Simulation summary

formula & system & functional & remark & result \\
\hline
initially clean Mo(100) with 2.5 N atoms added per nm² & recoil ejection of Mo from the surface, Mo kicked along the outward surface normal, bonded to the surface by 9 Mo-Mo and 2 Mo-N bonds, 0.47 Å beneath the topmost atom, 0.79 nm² supercell, T = 0 K & PBEsol on r²SCAN geometries & the same calculation in r2SCAN missed its lab check on differences between elements' cohesive energies & energy cost of removing a neutral molybdenum atom with all atomic positions fixed 8.48 eV \\
Pd_Ta defect 2.2 Å below the Ta(110) surface & - & BEEF-vdW on rescaled rev-vdW-DF2 geometries & the same calculation in rev-vdW-DF2 missed its lab check on pure metals & reaction energy ΔE for host + Pd(s) → Pd-substituted host + Ta(s) -0.10 eV; E$_{segr}$ from a like site at 4.6 Å depth to this site (negative if exothermic) 0.53 eV \\
a-InGaZnO (In:Ga:Zn = 1:4:1) & Ga atom (bonded to 5 O; to 4 O without the defect; 1.63 Å from the defect) at an O vacancy (charge +2; the missing O was bonded to 2 Ga and 1 Zn; nearest metals Ga at 1.6 Å, Ga at 2.4 Å, Zn at 2.7 Å, Ga at 3.0 Å and Ga at 3.5 Å) & LAK on r²SCAN geometries & such values missed their lab check; a learned potential made the glass; includes a lasting rearrangement of the glass & ⁷¹Ga quadrupole coupling constant (C_Q) 9.5 MHz \\
gaseous TaF3(NH2) & name: amidotrifluorotantalum & G0W0@ωB97X-D3(BJ)//ωB97X-D3(BJ) & not checked against measurements & E$_{B}$ of occupied level 1 (numbered from the HOMO, degenerate levels grouped) 7.7 eV; E$_{B}$ of occupied level 2 (numbered from the HOMO, degenerate levels grouped) 11.0 eV; E$_{B}$ of occupied level 3 (numbered from the HOMO, degenerate levels grouped) 14.4 eV; E$_{B}$ of occupied level 4 (numbered from the HOMO, degenerate levels grouped) 14.8 eV; E$_{B}$ of occupied level 5 (numbered from the HOMO, degenerate levels grouped) 15.1 eV; E$_{B}$ of occupied level 6 (numbered from the HOMO, degenerate levels grouped) 15.7 eV \\
gas-phase dissociative ionization e⁻ + Ti(NMe2)2(OH)2 → Ti(NMe2)(OH)2 + NMe2⁺ (rearranged) + 2 e⁻ & - & B2GP-PLYP-D3(BJ)//ωB97X-D3(BJ) & not checked against measurements & thermochemical threshold at 0 K 8.98 eV \\
amorphous SiO2 with 4.1 OH per nm² & band of the antisymmetric Si-O stretch of OH bonded to Si (mixed with the bend of OH bonded to Si; Si-O stretch of OH bonded to Si; one mode per cell), 1.5 nm² cell & PBEsol & one small patch, and a learned potential made the glass & mean length of the bonds involved in the stretch 1.611 Å \\
Si(100)-(2×1)-H phase with all dimers doubly occupied as H–Si–Si–H & band of the symmetric C-H stretch of CH3 bonded to O (3 modes per cell) at the reacting site after the step Si-H* + Hf(OMe)4 → Si-Hf(OMe)3* + MeOH, cell area 1.2 nm² & r²SCAN+rVV10 & not checked against measurements; the product may have lower forms & per-cell infrared absorption intensity for light polarized normal to the surface 49 km/mol \\
amorphous Ga-Zn oxide (Ga:Zn = 1:2) & O atom (bonded to 1 Ga and 3 Zn; 3.41 Å from the defect) at an O vacancy holding one H (charge +1; as H on metal; the missing O was bonded to 1 Ga and 3 Zn; nearest metals Ga at 1.8 Å, Zn at 2.3 Å, Zn at 2.4 Å, Zn at 2.5 Å and Zn at 3.6 Å) & HSE06 on r²SCAN geometries & such values missed their lab check; a learned potential made the glass; the sign means little, as η is near 1 & ¹⁷O quadrupole coupling C_Q (eQV_zz/h) 3.14 MHz \\